{"formula": "NbAlCa2O6", "sg": "I4/m", "case": "lattice fixed to that of Sr2AlNbO6", "xc": "SevenNet-l3i5 (machine-learned potential)", "lowest optical phonon at the zone centre (negative if imaginary) [cm⁻¹]": -112.3}
{"formula": "Ti3VC2As2", "sg": "P3m1", "xc": "PET-OMAD-S (machine-learned potential)", "remark": "without LO-TO splitting", "highest zone-center phonon frequency [cm-1]": 616}
{"formula": "HgBi2F8", "sg": "C2/m", "xc": "HSE06 hybrid DFT", "density [g/cm³]": 7.016, "mean distance to the nearest neighbour [Å]": 2.180, "lattice constant a [Å]": 10.68, "lattice constant b [Å]": 7.482, "lattice constant c [Å]": 4.886, "β of the conventional cell [°]": 110.9}
{"formula": "LaAuO3", "sg": "P21/m", "xc": "PBEsol0", "theoretical band gap [eV]": 4.05}
{"formula": "L12 Ni3Co", "sg": "Pm-3m", "xc": "HSE06 hybrid DFT", "volume [Å³/atom]": 11.1}
{"formula": "CuSbN2", "sg": "I-42d", "xc": "r2SCAN meta-GGA", "volume [Å³/atom]": 13.3}
{"formula": "TlLi2NO4", "sg": "I-42m", "xc": "r2SCAN meta-GGA", "formation energy [eV/atom]": -0.92}
{"formula": "Li2MgZnAs2", "sg": "P-4m2", "xc": "PBEsol+D3(BJ)", "remark": "doubtful: it includes the strain energy of another functional's geometry", "energy of mixing from LiMgAs and LiZnAs in the F-43m structure [meV/atom]": 18.31}
{"formula": "MoZnN2", "sg": "P63mc", "case": "(10-10) biaxial strain, ε = +1%", "xc": "PET-MAD-S 1.6 (machine-learned potential)", "remark": "without LO-TO splitting", "highest zone-center phonon frequency [cm-1]": 818}
{"formula": "B4PAs2Sb", "sg": "Pmm2", "case": "(100) biaxial strain, ε = +0.5%", "xc": "DFT (PBEsol)", "lowest optical phonon at the zone centre (negative if imaginary) [cm⁻¹]": 119.4, "mean lattice thermal conductivity at 300 K [W/(m K)]": 201.1, "mean lattice thermal conductivity at 300 K with a single isotope of each element [W/(m K)]": 233.3}
{"formula": "CdAgI3", "sg": "C2/m", "xc": "PET-OMAD-S (machine-learned potential)", "shear modulus (Hill average) [GPa]": 5.44, "Young's modulus (Hill average) [GPa]": 14.47, "highest zone-centre vibration of the computed cell [cm⁻¹]": 151.2, "Poisson's ratio (Hill average)": 0.329, "longitudinal speed of sound in a polycrystal [km/s]": 1.920, "transverse speed of sound in a polycrystal [km/s]": 0.969}
{"formula": "IrRuMoO6", "sg": "P3m1", "xc": "DFT (PBEsol)", "remark": "without LO-TO splitting", "highest zone-center phonon frequency [cm-1]": 601}
{"formula": "InTlRbCsTe2", "sg": "Pm", "xc": "r2SCAN meta-GGA", "hole mass (harmonic mean over directions) [m_e]": 0.955, "highest zone-centre vibration of the computed cell [cm⁻¹]": 127.2, "energy of mixing from Cs2TlInTe2 and Rb2TlInTe2 in the Pm structure [meV/atom]": -1.867}
{"formula": "hexagonal Sb2Te", "sg": "P-3m1", "case": "+1% biaxial strain in the (0001) plane", "xc": "BEEF-vdW", "volume [Å³/atom]": 34.4}
{"formula": "Ti2Ru2CN", "sg": "Imm2", "xc": "HSE06 hybrid DFT", "remark": "doubtful: it includes the strain energy of another functional's geometry", "formation energy [eV/atom]": -0.57}
{"formula": "stannite Cu2CdSnS4", "sg": "I-42m", "case": "at 3 GPa", "xc": "HSE06 hybrid DFT", "remark": "without LO-TO splitting", "highest zone-center phonon frequency [cm-1]": 374}